Computed values

Task: estimate the SCAN result for β-Ga2O3 (C2/m) (remark: doubtful: it includes the strain energy of another functional's geometry).
Answer: energy relative to the R-3c structure -10.30 meV/atom

Q: What does PBEsol give for TiNb2TaC4 (P2/m) (+1.2% shear strain between [100] and [010])?
A: The density of states within about 0.2 eV of the Fermi level is 0.333 states/eV per atom, the energy relative to the unstrained cell is 1.019 meV/atom and the shear stress is 2.593 GPa.

Task: estimate the LDA result for Cs2NaSbO4 (I-4) (at 2 GPa).
Answer: computed band gap 2.8 eV

Task: estimate the MS2 result for BaTaSbO6 (P312).
Answer: energy of formation -2.5 eV per atom

Q: What does PBEsol give for cobaltic oxide (Ia-3)?
A: The bulk modulus is 260 GPa.

Task: estimate the rMS-RPBEl result for Ru2Sn3Pb (Fmm2).
Answer: density of states within about 0.2 eV of the Fermi level 0.728 states/eV per atom

Task: estimate the PBEsol result for HgN2 (C2/m).
Answer: shortest distance from Hg to its first shell of neighbours 3.352 Å and longest distance from Hg to its first shell of neighbours 3.862 Å

Task: estimate the PBEsol result for InGa5B2P8 (R3m) (+0.8% uniaxial strain along [0001]).
Answer: volume 19 Å³ per atom

Q: What does MACE-MPA-0 (machine-learned potential) give for Sr2MnN2O8 (C2/m)?
A: The shear modulus (Hill average) is 23.50 GPa, the Young's modulus (Hill average) is 62.19 GPa, the Poisson's ratio (Hill average) is 0.323, the longitudinal speed of sound in a polycrystal is 5.112 km/s, the transverse speed of sound in a polycrystal is 2.613 km/s and the elastic Debye temperature is 358.8 K.

Q: What does MACE-MPA-0 (machine-learned potential) give for TiOsFeAl (F-43m) (+2.4% biaxial strain in the (001) plane)?
A: The volume is 14 Å³ per atom.

Task: estimate the SevenNet-l3i5 (machine-learned potential) result for Ba2Cu2PSbF2 (P4mm).
Answer: energy of formation -1.7 eV per atom

Task: estimate the MS-B86bl result for BaP2O4H4 (Ccce) (-0.5% uniaxial strain along [001]).
Answer: hole mass (harmonic mean over directions) 1.551 m_e

Task: estimate the SOGGA result for HfNbCGe (P-3m1).
Answer: energy of formation -0.8 eV per atom

Q: What does B3LYP give for Mg5PbSSe5 (R3)?
A: The computed band gap is 2.8 eV.

Q: What does LDA give for MoCr4Ga (F-43m)?
A: The density of states within about 0.2 eV of the Fermi level is 0.664 states/eV per atom.

Q: What does WC give for Ru2HfVN4 (R3m)?
A: The computed band gap is 0.0 eV.